DFT results

RPBE//rev-vdW-DF2 run on elementary step SiH4* → SiH3* + H* on the Ni/Si-terminated NiSi(111) surface precovered by 1.3 iPr-amd nm⁻², 1.54 nm² cell, iPr-amd: N,N'-diisopropylacetamidinate (remark: an adsorbed state may be short-lived; no saddle was found on the path; the reactant is unbound in this method, so this means little) finished: energy of the proposed path's top above the adsorbed reactant = 0.90 eV
r2SCAN+rVV10//rev-vdW-DF2 run on reaction Ru(dmbd)(CO)3* → Ru(CO)3* + dmbd* on Al-terminated RuAl(100) precovered with 22.3 Ru per nm², 1.61 nm² cell, dmbd: 2,3-dimethylbutadiene (remark: the same calculation in rev-vdW-DF2 missed its lab check on clean surfaces' barriers; may include the slab's own magnetism; an adsorbed state may be short-lived; it may split as it lands; the surface itself rearranges; the layer rearranges into a higher form than its reference, and a lower one may exist; the search may have missed a lower arrangement of the layer; no saddle was found on the path) finished: energy of the proposed path's top above the adsorbed reactant = 0.20 eV
optB88-vdW//rev-vdW-DF2 run on RhCl(PF3)2* dissociation into RhCl(PF3)* and PF3* on Rh(211) (remark: the same calculation in rev-vdW-DF2 missed its lab check; a bond is so stretched that an adsorbate may be little more than its pieces; it probably has a faster way to split; no saddle, as the path falls straight to the products) finished: energy of the proposed path's top above the adsorbed reactant = 0.21 eV
RPBE//rev-vdW-DF2 run on reaction HCl* → Cl* + H* on Si-terminated NbSi2(10-12) precovered with 13.7 O per nm², 1.53 nm² cell (remark: the surface itself rearranges; the layer rearranges into a lower form than its reference; an adsorbed state may be short-lived; only a state on top of the layer, and a chemisorbed one may have been missed; the layer has a lower arrangement that the search missed; counts from the reactant's rearranged layer; the top may be too high, as its layer is in a higher form than the reactant's; may include a further rebuilding of the surface; a lower path, on which other bonds change too, may exist; no saddle, as the path falls straight to the products) finished: energy of the proposed path's top above the adsorbed reactant = 0.19 eV
optB88-vdW//rev-vdW-DF2 run on NiCl2* → NiCl* + Cl* on δ-Ni2Si(100) (axes b < a < c), Ni termination, 22.9 Ni per nm² precoverage, 1.05 nm² cell (remark: the same calculation in rev-vdW-DF2 missed its lab check on clean surfaces' barriers; a bond is so stretched that an adsorbate may be little more than its pieces; an adsorbed state may be short-lived; it may split as it lands; no saddle was found on the path) finished: energy of the proposed path's top above the adsorbed reactant = 0.00 eV
rev-vdW-DF2 run on the reaction Ru(C6H6)(chd)* → Ru(C6H6)* + chd* on Ru(10-15) precovered with 5.9 O per nm², 1.69 nm² cell, chd: 1,3-cyclohexadiene (remark: this method missed its lab check on clean surfaces' barriers; the layer rearranges into a higher form than its reference, and a lower one may exist; an adsorbate's ring lies on the surface, and has nearly left its metal; the barrier may be far too high, as the path may not begin at the reactant's lowest pose; the search may have missed a lower arrangement of the layer; no saddle was found on the path) finished: energy of the proposed path's top above the adsorbed reactant = 0.80 eV
RPBE//rev-vdW-DF2 run on AlH(CH3)2* dissociation to Al(CH3)2* and H* on the Al/Ir-terminated IrAl(110) surface at a preadsorbed Al coverage of 3.9 nm⁻², 1.02 nm² cell (remark: it may split as it lands; no saddle was found on the path) finished: energy of the proposed path's top above the adsorbed reactant = 0.15 eV
optB88-vdW//rev-vdW-DF2 run on the reaction H2O2* → 2 OH* on Mo(110) precovered with 2.3 (EtCp) per nm², 1.75 nm² cell (remark: the same calculation in rev-vdW-DF2 missed its lab check on clean surfaces' barriers; an adsorbed state may be short-lived; no saddle, as the path falls straight to the products) finished: energy of the proposed path's top above the adsorbed reactant = 0.01 eV